{"compound": "(101) surface of α-cristobalite SiO2 with 4.9 Q³ silanols/nm²", "system": "band of the O-H stretch of weakly hydrogen-bonded OH bonded to Si (the lower in wavenumber of 2 such; 2 modes per cell) at the reacting site before the step O-H* + HfCl4 → O-HfCl3* + HCl, 1.6 nm² cell", "method": "PBEsol", "remark": "not checked against measurements", "infrared intensity per cell for polarization perpendicular to the surface [km/mol]": 30}